Task: estimate the B3LYP-D4/C-PCM with no outer waters result for [Hf(H₃SiO₄)₂(OH)₂(H₂O)₂]⁰(aq) (octahedral, singlet, ligand bound by 2 O, protonated at O ×6; ligand, in any protonation state: silicate).
Answer: shortest bond length d(Hf–O) between the Hf centre and the ligand 2.033 angstrom, longest bond length from Hf to the ligand's O 2.068 Å, shortest bond distance r(Hf–OH) 2.014 angstrom, Hf–OH bond length (max) 2.038 angstrom and Hf–OH2 bond length 2.300 angstrom

Q: What does ωB97X-D3(BJ) give for Ir(CH₂CHCH₂)(CO)₃ + HCl → IrH(CH₂CHCH₂)Cl(CO)₃ (gas phase, oxidative addition)?
A: The Hirshfeld stockholder charge of the first reactant's iridium atom is 0.07 e, the separation between the Cl and H atoms of the second reactant's reacting bond is 1.28 angstrom, the Mayer's bond order for the reacting chlorine-hydrogen bond in the second-listed reactant is 0.99 and the q_Hirshfeld(Cl) in reactant 2 is -0.13 e.

Q: What does r²SCAN molecular dynamics give for one impact of a neutral 75 eV Ar atom on bare monoclinic HfO2(-111) (incident along the normal, aimed at a point 0.1 Å from the highest Hf atom, on a line that passes 1.69 Å from O at the top and 0.10 Å from Hf 0.9 Å below the top, slab at 0 K) (remark: the pseudopotentials make the closest collision's repulsion too high; one trajectory, not a mean)?
A: The kinetic energy of the remaining atoms at the end of the simulation (471 fs) is 9.89 eV, the potential energy change at the end of the simulation (471 fs) is 17.20 eV and the energy extracted by the damping forces emulating the rest of the solid over the whole 471 fs run is 16.61 eV.

Task: estimate the HSE06 on r²SCAN geometries result for an O atom (neighbours Ga at 1.79 Å (which has 3 O), In at 2.08 Å (6 O), Zn at 2.30 Å (5 O); 3.08 Å from the defect) at an O vacancy (charge +1; the missing O was bonded to 2 In, 1 Ga and 1 Zn; nearest metals Ga at 1.6 Å, Zn at 2.0 Å, In at 2.1 Å, In at 2.5 Å and Zn at 3.3 Å) in InGaZnO₄ quenched into the amorphous state at 3 K ps⁻¹ (remark: a learned potential made the glass; this form is never the stable one in HSE06).
Answer: s-projected atomic spin population (PAW sphere) 0.002 electrons and p-orbital spin population in the atom's PAW sphere 0.072 electrons

Q: What does optB88-vdW//r²SCAN+rVV10 give for the reaction O-H* + Hf(NMe2)4 → O-Hf(NMe2)3* + HNMe2 (Hf(NMe2)4 = tetrakis(dimethylamido)hafnium) at a full inhibitor layer of butylphosphonic acid (bound by BuPO3H2 + OH* → PC4H10O3* + H2O; 3.4 per nm²), less one molecule per cell, on amorphous SiO₂ surface with an OH density of 4.1 nm⁻² (1.45 nm² cell) (remark: not checked against measurements; one patch of a glass that a learned potential made; the separated products may be too high; the slab has a lower form)?
A: The net reaction energy with reactants and products at infinite separation is -1.20 eV.

Task: estimate the r²SCAN+rVV10 result for the reaction [C4H12NSi]H* + MoCl5 → [C4H12NSi]MoCl4* + HCl at a full inhibitor layer of bis(dimethylamino)dimethylsilane (bound by SiMe2(NMe2)2 + 2 H* → SiC4H13N* + C2H7N; 2.0 per nm²), less one molecule per cell, on native oxide of tungsten, modeled as amorphous WO₃ with 4.1 OH per nm² (1.46 nm² cell) (remark: not checked against measurements; from a constrained structure, not a true saddle; one patch of a glass that a learned potential made).
Answer: energy of the transition state with respect to the separated reactants 1.66 eV and reaction barrier from the adsorbed state 3.53 eV

Q: What does r²SCAN with half a core hole give for an O atom (neighbours Zn at 1.99 Å (which has 4 O), In at 2.07 Å (5 O), In at 2.13 Å (6 O), Ga at 2.25 Å (5 O)) in amorphous oxide with a metal composition of In:Ga:Zn = 1:1:2 (defect-free, quenched sample 3, 1 eV broadening, energy scale calibrated to ZnO's measured peak) (remark: such values missed their lab check; a learned potential made the glass)?
A: The O K-edge absorption threshold (taken at a cross-section of 0.25 Mb) is 531.70 eV, the E_centroid (O K-edge XAS, 528–548 eV) is 538.68 eV, the O K-edge XAS peak position (1st of 2 peaks) is 533.7 eV and the E_peak (O K-edge XAS, 2nd of 2 peaks) is 539.8 eV.

Task: estimate the CCSD(T)//ωB97X-D3(BJ) result for dissociative electron capture by gaseous CFBr₂ to give CBr₂⁻ and atomic fluorine (remark: not checked against measurements).
Answer: Eth (thermochemical, 0 K) 2.20 eV

Task: estimate the r²SCAN with HSE06 band edges + a polaron self-interaction correction result for Gd at the Ga position in corundum-type gallium(III) oxide (in the growth that favours it most, with chemical potentials relative to the elements of -4.96 eV for Gd and -0.17 eV for Ga) (remark: the guest's 4f shell is frozen; not checked against measurements).
Answer: formation energy at the VBM for charge state +1 1.33 eV

Task: estimate the r²SCAN-D4//ωB97X-D3(BJ) result for the gas-phase dissociative electron attachment e⁻ + NiI2 → NiI + I⁻ (remark: not checked against measurements).
Answer: Eth (thermochemical, 0 K) 0.01 eV

Q: What does DFT-LDA give for wurtzite GaN with 4.17% Zn and 4.17% Zr on the cation sublattice (stress-free, one quasi-random Ga44Zn2Zr2N48 cell) (remark: the same calculation in r2SCAN+rVV10 missed its lab check)?
A: The high-frequency relative permittivity ε∞ perpendicular to c is 5.85 and the electronic contribution-only relative permittivity ε∞,33, 3 ∥ c is 6.06.

Task: estimate the transition-state theory on ωB97M-V//r²SCAN+rVV10 result for pyridine adsorbed on H/Si(100)-(2×1) at one H per dimer atom (1.18 nm² cell) (remark: not checked against measurements).
Answer: log10(k_des/s⁻¹) for molecular desorption at 150 °C 12.7

Q: What does RPBE//rev-vdW-DF2 give for the dissociation of adsorbed CH₃CH₂CH₃ into adsorbed CH₃CH₂CH₂ and H on the Al/Sc-terminated Al₃Sc(111) surface (remark: not checked against measurements)?
A: The reaction energy for separately adsorbed reactants and products is 0.41 eV.

Task: estimate the LC-ωPBE-D3(BJ)/SMD//B3LYP-D4 result for the aqueous cleavage of the Si-N bond of Si(OSiH3)3-NHSiH3 (a cluster model of silicon oxynitride) by OH⁻ (3 further explicit waters, etchant at 1 mol/L, associative path) (remark: this method missed its lab check; the change with temperature is unreliable; ωB97M-V's Si-N barriers are far below those from measured etch rates).
Answer: log10 k (Eyring, per bond, k in s⁻¹, 80 °C, 1 M etchant) 3.8

Task: estimate the transition-state theory on HSE06-D3(BJ)//r²SCAN+rVV10 result for the reaction MoO2Br2 → MoO2Br* + Br* on amorphous TiO₂ surface with an OH density of 4.1 nm⁻² (1.46 nm² cell, gas at 10 Pa) (remark: r2SCAN+rVV10 missed its lab check on sticking probabilities; one patch of a glass that a learned potential made; the product can fall back, so it assumes a further step that takes 1 s; the saddle may be that of another motion; with estimated vibrations).
Answer: log₁₀ of the net reaction rate per surface site (s⁻¹) at 150 °C, side reactions ignored 3.0, log₁₀ of the net reaction rate per surface site (s⁻¹) at 250 °C, side reactions ignored 0.0, log₁₀ of the net reaction rate per surface site (s⁻¹) at 350 °C, side reactions ignored -2.3 and log₁₀ of the net reaction rate per surface site (s⁻¹) at 450 °C, side reactions ignored -4.0

Task: estimate the PBE0-D3(BJ)//ωB97X-D3(BJ) result for the gas-phase abstraction Rh(EtCp)(chd) + H → Rh(cyclo[C(CH2CH2)CHCHCHCH])(chd) + H2 (chd: 1,3-cyclohexadiene) (remark: the same calculation in ωB97M-V missed its lab check on transition metals' reaction enthalpies).
Answer: enthalpy change from reactants to products at 298 K -7.8 kJ/mol

Task: estimate the ωB97X-D3(BJ) result for the transition structure for the gas-phase addition of HfI₄ to the OSiH₂OSiH₂OSiH₂OSiH₂ ring to form Hf(OSiH₂OSiH₂OSiH₂OSiH₂I)I₃ (singlet path; second reactant: a molecular model of a siloxane ring of four Si; surface modeled: silica) (remark: another of the model's groups binds in the highest saddle, which may lie too low).
Answer: imaginary-mode wavenumber (magnitude) 118 1/cm, length of the additional Hf-O bond between the two reactants 2.31 angstrom, bond order (Mayer) of the additional Hf···O bonding interaction between the reactants 0.31 and Hirshfeld charge of the first reactant fragment 0.06 e

Q: What does HSE06 on r²SCAN+rVV10 geometries give for La-doped wurtzite AlN with La on 8.33% of cation sites ((0001) film at -2% biaxial strain, one quasi-random Al44La4N48 cell) (remark: this method missed its lab check)?
A: The calculated energy gap (counting any defect levels) is 4.29 eV.

Task: estimate the transition-state theory on rev-vdW-DF2//r²SCAN+rVV10 (no better than guessing on published processes) result for the initial uptake of bis(ethylbenzene)molybdenum after the inhibitor aniline (100 Pa; a layer with a one-molecule gap in each cell wherever it stays) on bare Mo(110) versus amorphous Si3N4 with 4.3 NH2 and 4.3 NH per nm² (precursor at 10 Pa) (remark: this method missed its lab check on sticking probabilities; first steps on ideal surfaces, not a film's selectivity; one patch of a glass that a learned potential made; the slab has a lower form; this approach missed its lab check on selectivity; uptake on Mo(110) may be too high; uptake on Si3N4 is rough).
Answer: base-10 logarithm of the uptake rate on Mo(110) relative to Si₃N₄ at 150 °C 19.3, base-10 logarithm of the uptake rate on Mo(110) relative to Si₃N₄ at 250 °C 16.9 and base-10 logarithm of the uptake rate on Mo(110) relative to Si₃N₄ at 350 °C 15.3

Task: estimate the B2GP-PLYP-D3(BJ)//ωB97X-D3(BJ) result for gaseous NiCl2(AsH3) (name: (arsine)dichloronickel) (remark: not checked against measurements).
Answer: IE_v 9.88 eV, vertical electron affinity 2.82 eV, AEA 3.01 eV and negative-ion vertical detachment energy 3.24 eV

Task: estimate the LC-ωPBE-D3(BJ)/SMD//B3LYP-D4 result for Sn-O bond breaking by H2O in the water-solvated Sn(OH)₃-OSn(OH)₃ cluster model of SnO₂ (3 further explicit waters, in pure water, hydrolysis) (remark: this method missed its lab check; includes the metal's uptake of water; the metal may hold too few waters; forms with a further bridge, which can be much lower, were left out).
Answer: ΔG(separated reactants → reactant complex) at 25 °C -73.9 kJ/mol, transition-state Gibbs energy with respect to the separated reactants (Sn–O scission, 25 °C) -29.1 kJ/mol and G_rel of the product complex (25 °C, reference: infinitely separated reactants) -34.8 kJ/mol

Task: estimate the r²SCAN+rVV10//rev-vdW-DF2 result for CH₂C* dissociation into CH₂* and C* on the Si-terminated PtSi(011) surface (lattice parameters b < a < c) (remark: not checked against measurements; the surface itself rearranges).
Answer: reaction energy for separately adsorbed reactants and products 1.18 eV

Q: What does PBE0-D3(BJ)//ωB97X-D3(BJ) give for the gas-phase ion-pair formation e⁻ + GeEtCl2 → GeEtCl⁺ + Cl⁻ + e⁻ (remark: not checked against measurements)?
A: The Eth (thermochemical, 0 K) is 7.60 eV.

Q: What does transition-state theory on r²SCAN+rVV10 give for butanal adsorbed on clean (100)-oriented TiN surface (1.16 nm² cell, gas at 10 Pa) (remark: not checked against measurements)?
A: The log10 of the fractional coverage of physisorbed or chemisorbed intact molecules in equilibrium with the gas at 250 °C, not counting reactions is -0.1.

Q: What does HSE06 on r²SCAN geometries give for GaN (P63mc) with Si on 2.78% of the N sites (1.2×10²¹ cm⁻³) (periodic array of neutral dopants, at the undoped r2SCAN lattice, no spin-orbit coupling) (remark: not checked against measurements)?
A: The band velocity relative to the undoped band's (corrected for the array's band folding, valence band, at the level that one hole per dopant would reach) is 0.96, the spectral weight remaining in the unfolded VB where the Fermi level would lie for one hole per dopant is 70 %, the share of the band on Si (valence band, at the level that one hole per dopant would reach) is 0.3 % and the share of the band on the replaced atom before doping (valence band, at the level that one hole per dopant would reach) is 2.1 %.

Task: estimate the RPBE result for the Si adatom on the Si-terminated (001) surface of ThSi₂-type LaSi₂ (ideal cut, lowest-energy termination) (remark: the same calculation in r2SCAN missed its lab check on pure metals' adatoms; this ideal face wouldn't be stable in equilibrium).
Answer: fast-axis migration energy (faster of two orthogonal surface axes) 0.85 eV and migration barrier Em along the slower of two orthogonal in-plane axes 0.85 eV

Task: estimate the DFT (PBEsol) result for Au at the Ti position in cubic titanium carbide (remark: not checked against measurements).
Answer: diagonal component of the isotropic elastic dipole tensor, P11 = P22 = P33 (positive for lattice expansion) 5.5 eV

Q: What does ωB97M-V//PBE0-D3(BJ) in PySCF give for the gas-phase reaction AsH2(SiH3) → AsH2 + SiH3?
A: The BDE at 298 K is 275.5 kJ/mol.

Q: What does rev-vdW-DF2 give for solid Sn(C8H15N2)2 (C8H15N2 has SMILES CC(C)(C)N=C1CCC[N-]1) (molecular crystal, space group P21/c, 4 formula units per primitive cell) (remark: this method missed its lab check on differences between like compounds; this functional's sublimation energies depend on the pseudopotentials)?
A: The electronic energy change on sublimation (no vibrational terms) is 128.4 kJ/mol, the ΔH_sub(298 K) estimated as ΔE_static − 2RT is 123.4 kJ/mol, the energy cost of breaking up the lattice into free molecules without geometry relaxation is 137.1 kJ/mol and the molecular relaxation energy (gas-phase minimum minus isolated molecule at its crystal geometry) is -8.8 kJ/mol.

Task: estimate the scalar-relativistic r²SCAN result for the Si–Ru pair (neutral atoms, isolated) (lowest electronic state found, head-on collision, by centre-of-mass energy) (remark: not checked against measurements).
Answer: turning-point distance for a collision energy of 1000 eV 0.525 angstrom and turning-point distance for a collision energy of 3000 eV 0.3549 angstrom

Q: What does r²SCAN ΔSCF on HSE06 geometries give for a Zn atom (bonded to 4 O at 1.93 to 2.13 Å; 4.1 Å from the defect's centre; 3.2 Å into the amorphous InGaZnO4 from the interface) at a Ga vacancy with added H (charge 0; 2.8 Å into the amorphous InGaZnO4 from the interface) in a stack of amorphous SiO2 on amorphous InGaZnO4 (remark: atoms' shifts narrowly missed their lab check; one small model of the interface; includes a wider rearrangement of the stack)?
A: The defect-induced shift in the Zn 2p binding energy of the same atom is -0.02 eV.

Task: estimate the PBEsol on rescaled r²SCAN geometries result for Cl at an interstitial site in ruthenium monosilicide (Pm3̄m, No. 221) (under 1 bar of Cl2, if no compound forms) (remark: not checked against measurements; the small cell strains the interstitial, raising its energy).
Answer: log10 of the chlorine solubility (atoms per host atom) at 100 °C -119.2, log10 of the chlorine solubility (atoms per host atom) at 400 °C -68.1 and log10 of the chlorine solubility (atoms per host atom) at 800 °C -44.4